Computed values

Calculations on Hg2SeTe [Fdd2] with DFT (r2SCAN) yield a lattice constant a of 9.038 Å, a b-axis lattice constant of 9.040 Å, a unit-cell edge length c of 12.74 Å, a density of 7.755 g cm⁻³, an average nearest-neighbor distance ⟨d<sub>NN</sub>⟩ of 2.731 Å and a mean nearest-neighbour (NN) distance of selenium for a coordination number of 4 of 2.698 Å.